First-principles data

SiC in P63mc, Ge on Si's site at the C core of the basal 90° Shockley partial, 4H polytype, Burgers vector 1/3⟨1-100⟩, line along ⟨11-20⟩, glide plane (0001), core structure: glide set, with the double-period reconstruction, one defect per 12.3 Å of line by HSE06 on r2SCAN geometries (remark: the same calculation in r2SCAN missed its lab check in Si) → dislocation binding energy of the defect with charge 0, positive if attractive 0.28 eV
germanium (Ge) in Fd-3m, tellurium impurity on a germanium site at a pure-edge Lomer dislocation, Burgers vector 1/2⟨110⟩, line along ⟨110⟩, glide plane (001), core structure: 5/7 ring, one defect per 16.1 Å of line by HSE06 on r2SCAN geometries (remark: the same calculation in r2SCAN missed its lab check in Si; an electronic state is unsure; the crystal between the cell's cores is strongly sheared) → binding energy to the dislocation (positive = attractive) at a Fermi level 0.05 eV above the VBM 0.52 eV, binding energy to the dislocation (positive = attractive) at a Fermi level 0.14 eV above the VBM 0.61 eV
tungsten (W) in Im-3m, Rh substituting for W at a ⟨100⟩ edge dislocation, b = ⟨100⟩, ξ ∥ ⟨011⟩, (011) glide plane, defect repeated periodically every 8.9 Å along the line by r2SCAN on PBEsol geometries (remark: this method missed its lab check) → defect–dislocation binding energy, positive for attraction 1.97 eV
gallium phosphide (GaP) in F-43m, Li_i at the P-terminated core of the 90° Shockley partial, Burgers vector 1/6⟨112⟩, line along ⟨110⟩, glide plane (111), core structure: glide set, with the double-period reconstruction, one defect per 15.4 Å of line by HSE06 on r2SCAN geometries (remark: the same calculation in r2SCAN missed its lab check in Si; includes the potential of a charged line, which depends on the cell) → binding energy to the dislocation (positive = attractive) at a Fermi level 0.52 eV above the VBM -0.07 eV, binding energy to the dislocation (positive = attractive) at a Fermi level 1.48 eV above the VBM 1.36 eV
indium phosphide (InP) in F-43m, O_i at the P-terminated core of the 30° Shockley partial, Burgers vector 1/6⟨112⟩, line along ⟨110⟩, glide plane (111), core structure: glide set, with its core atoms paired along the line, one defect per 16.7 Å of line by r²SCAN (remark: this method missed its lab check in Si) → binding energy to the dislocation (positive = attractive) at a Fermi level 0.49 eV above the VBM 0.88 eV, binding energy to the dislocation (positive = attractive) at a Fermi level 0.99 eV above the VBM 1.29 eV
gallium arsenide (GaAs) in F-43m, interstitial Li at the Ga core of the 60° perfect dislocation, Burgers vector 1/2⟨110⟩, line along ⟨110⟩, glide plane (111), core structure: glide set, with a 5/7 ring and a single period, one defect per 16.0 Å of line by dielectric-dependent r2SCAN hybrid on r2SCAN geometries (remark: the same calculation in r2SCAN missed its lab check in Si; includes the potential of a charged line, which depends on the cell) → dislocation binding energy of the defect with charge +1, positive if attractive 0.05 eV
C in Fd-3m, Si on C's site at the Lomer edge dislocation, Burgers vector 1/2⟨110⟩, line along ⟨110⟩, glide plane (001), core structure: 5/7 ring, one defect per 10.1 Å of line by r²SCAN (remark: this method missed its lab check in Si; the crystal between the cell's cores is strongly sheared) → binding energy to the dislocation (positive = attractive) at a Fermi level 0.05 eV above the VBM 4.44 eV, binding energy to the dislocation (positive = attractive) at a Fermi level 3.5 eV above the VBM 4.44 eV
zinc oxide (ZnO) in P63mc, substitutional Sn on the Zn site at a mixed-type threading dislocation with b = a + c, b = (1/3)⟨11-23⟩, u = [0001], gliding on (1-100), lowest-energy core of those found, linear defect density 1/(10.4 Å) by r²SCAN (remark: this method missed its lab check in Si; may not be converged with the cell's size) → dislocation binding energy of the defect with charge +2, positive if attractive 1.22 eV
CdTe in F-43m, interstitial Ag at the Te core of the Frank partial of interstitial type, Burgers vector 1/3⟨111⟩, line along ⟨110⟩, fault plane (111), lowest core structure found, one defect per 18.5 Å of line by HSE06 on r2SCAN geometries (remark: the same calculation in r2SCAN missed its lab check in Si; the clean core has a lower form, which was corrected for; includes the potential of a charged line, which depends on the cell) → dislocation binding energy of the defect with charge +1, positive if attractive 0.76 eV
silicon (Si) in Fd-3m, Hf_Si at the 90° Shockley partial, Burgers vector 1/6⟨112⟩, line along ⟨110⟩, glide plane (111), core structure: glide set, with the double-period reconstruction, one defect per 15.4 Å of line by HSE06 on r2SCAN geometries (remark: the same calculation in r2SCAN missed its lab check) → binding energy to the dislocation (positive = attractive) at a Fermi level 0.09 eV above the VBM 1.19 eV, binding energy to the dislocation (positive = attractive) at a Fermi level 0.97 eV above the VBM 1.37 eV
aluminum antimonide (AlSb) in F-43m, beryllium on the aluminum sublattice at the Al-core 30° Shockley partial dislocation, Burgers vector 1/6⟨112⟩, line along ⟨110⟩, glide plane (111), core structure: glide set, with its core atoms paired along the line, one defect per 17.5 Å of line by r²SCAN (remark: this method missed its lab check in Si; only the best place tried, as it's hardly bound or is repelled; includes the potential of a charged line, which depends on the cell) → dislocation binding energy of the defect with charge -1, positive if attractive -0.11 eV
BAs in F-43m, O on As's site at the As core of the 90° Shockley partial, Burgers vector 1/6⟨112⟩, line along ⟨110⟩, glide plane (111), core structure: glide set, with the double-period reconstruction, one defect per 13.5 Å of line by r²SCAN (remark: this method missed its lab check in Si; includes the potential of a charged line, which depends on the cell) → binding energy to the dislocation (positive = attractive) at a Fermi level 0.11 eV above the VBM 3.01 eV, binding energy to the dislocation (positive = attractive) at a Fermi level 0.54 eV above the VBM 3.44 eV
boron nitride (BN) in F-43m, nitrogen on the boron site at the undissociated screw dislocation, b = 1/2⟨110⟩, u = ⟨110⟩, minimum-energy core found, linear defect density of one per 10.2 Å by dielectric-dependent r2SCAN hybrid on r2SCAN geometries (remark: the same calculation in r2SCAN missed its lab check in Si) → binding energy to the dislocation (positive = attractive) for a mid-gap Fermi level, charge state -1 at the core and 0 in the bulk 4.60 eV